Computed values

Ti2Rh3In2 in R-3m was studied in DFT-r2SCAN, where its volume-normalised absorption cross-section of a small spherical particle in water over 400–700 nm equals 9.0 μm²/μm³ and its volume-normalised absorption cross-section of a small spherical particle in water over 700–1350 nm equals 4.6 μm²/μm³.
Within DFT-r2SCAN, monoclinic Pd3Pt2Sc4 in C2/m, monoclinic is found to have a volume-normalised absorption cross-section of a small spherical particle in water over 400–700 nm of 20 μm²/μm³ and a volume-normalised absorption cross-section of a small spherical particle in water over 700–1350 nm of 6.4 μm²/μm³.
tetragonal Fe4Pd4Rh in I4/mmm, tetragonal was studied in DFT-r2SCAN, where its volume-normalised absorption cross-section of a small spherical particle in water over 400–700 nm equals 12 μm²/μm³ and its volume-normalised absorption cross-section of a small spherical particle in water over 700–1350 nm equals 4.3 μm²/μm³.
Within DFT-r2SCAN, hexagonal AlNiYb in P-62m, hexagonal is found to have a volume-normalised absorption cross-section of a small spherical particle in water over 400–700 nm of 19 μm²/μm³ and a volume-normalised absorption cross-section of a small spherical particle in water over 700–1350 nm of 5.1 μm²/μm³.
monoclinic Pd4Sn2Sr3 in C2/m, monoclinic was studied in DFT-r2SCAN, where its volume-normalised absorption cross-section of a small spherical particle in water over 400–700 nm equals 32 μm²/μm³ and its volume-normalised absorption cross-section of a small spherical particle in water over 700–1350 nm equals 4.9 μm²/μm³.
monoclinic SSb2W in C2/m, monoclinic was studied in DFT-r2SCAN, where its volume-normalised absorption cross-section of a small spherical particle in water over 400–700 nm equals 11 μm²/μm³ and its volume-normalised absorption cross-section of a small spherical particle in water over 700–1350 nm equals 3.4 μm²/μm³.
Within r²SCAN+rVV10, orthorhombic Ba3Pd2Sb3 in Cmcm, orthorhombic is found to have a volume-normalised absorption cross-section of a small spherical particle in water over 400–700 nm of 17 μm²/μm³ and a volume-normalised absorption cross-section of a small spherical particle in water over 700–1350 nm of 5.2 μm²/μm³.
Sc5AuAl4 in P4/mmm was studied in DFT-r2SCAN, where its volume-normalised absorption cross-section of a small spherical particle in water over 400–700 nm equals 16 μm²/μm³ and its volume-normalised absorption cross-section of a small spherical particle in water over 700–1350 nm equals 4.4 μm²/μm³.
monoclinic K3Os2P3 in P21/m, monoclinic was studied in DFT-r2SCAN, where its volume-normalised absorption cross-section of a small spherical particle in water over 400–700 nm equals 13 μm²/μm³ and its volume-normalised absorption cross-section of a small spherical particle in water over 700–1350 nm equals 6.9 μm²/μm³.
HfZr2NiCu2In3 in Amm2 was studied in DFT-r2SCAN, where its volume-normalised absorption cross-section of a small spherical particle in water over 400–700 nm equals 15 μm²/μm³ and its volume-normalised absorption cross-section of a small spherical particle in water over 700–1350 nm equals 4.9 μm²/μm³.
tetragonal GaHfIrRh in I-4m2, tetragonal was studied in DFT-r2SCAN, where its volume-normalised absorption cross-section of a small spherical particle in water over 400–700 nm equals 13 μm²/μm³ and its volume-normalised absorption cross-section of a small spherical particle in water over 700–1350 nm equals 3.0 μm²/μm³.
Within DFT-r2SCAN, tetragonal P2PdRhSr in I-4m2, tetragonal is found to have a volume-normalised absorption cross-section of a small spherical particle in water over 400–700 nm of 19 μm²/μm³ and a volume-normalised absorption cross-section of a small spherical particle in water over 700–1350 nm of 6.6 μm²/μm³.